{"formula": "Ru", "sg": "P63/mmc", "case": "ordered alloy with Ca on 1 of 16 Ru sites, neutral Ru15Ca cell of symmetry P-6m2, in tension along [0001], other stresses relaxed", "xc": "r2SCAN meta-GGA", "remark": "run without spin, though a magnetic state lies lower at the highest stress", "transverse strain ε_[2-1-10] under an applied tensile strain of 15% [%]": -2.8, "transverse strain ε_[2-1-10] under an applied tensile strain of 17.5% [%]": -3.2, "transverse strain ε_[2-1-10] under an applied tensile strain of 20% [%]": -3.6}